{"formula": "NF3 (20-23) surface", "sg": "P63", "xc": "r²SCAN+rVV10", "surface energy per unit area [J/m²]": 0.09}
{"formula": "Cs2TlP7 (100) surface", "sg": "Cc", "xc": "r²SCAN+rVV10", "surface energy per unit area [J/m²]": 0.30}
{"formula": "MgBe3Se4", "sg": "P-43m", "case": "(210) surface", "xc": "r²SCAN+rVV10", "surface energy per unit area [J/m²]": 0.72}
{"formula": "AlAs7 (221) surface", "sg": "P213", "xc": "r²SCAN+rVV10", "remark": "perhaps lowered by a distortion", "surface energy per unit area [J/m²]": 0.34}
{"formula": "Th2Te3 (013) surface", "sg": "Pnma", "xc": "r²SCAN+rVV10", "surface energy per unit area [J/m²]": 0.77}
{"formula": "Zn2Ga2O5", "sg": "Imm2", "case": "(010) surface", "xc": "r2SCAN", "surface energy per unit area [J/m²]": 0.88}
{"formula": "Bi4Pt4O13 (311) surface", "sg": "F-43m", "xc": "r2SCAN", "surface energy per unit area [J/m²]": 0.98}
{"formula": "Bi2Nb3Te5 (001) surface", "sg": "P1", "xc": "r²SCAN+rVV10", "surface energy per unit area [J/m²]": 0.22}